compound, symmetry, theory, result
Na₃Ag₃CdBr₈, #166, r2SCAN+rVV10, Ag 4d electron count per atom (filled states) 9.9; occupied Ag 4d band centre relative to the VBM -1.84 eV; Cd 4d electron count per atom (filled states) 10; occupied Cd 4d band centre relative to the VBM -7.65 eV; Br 4p electron count per atom (filled states) 5.6; occupied Br 4p band centre relative to the VBM -2.19 eV
K₂Cd₂OSe₂, #12, r2SCAN+rVV10, K-site V_zz 1.81 ×10²¹ V/m²; EFG asymmetry parameter η at the K site 0.74; absolute value of the nuclear quadrupole coupling constant of potassium 2.64 MHz; maximum potassium nuclear quadrupole resonance (NQR) frequency 1.44 MHz; Cd-site V_zz -9.86 ×10²¹ V/m²; EFG asymmetry parameter η at the Cd site 0.55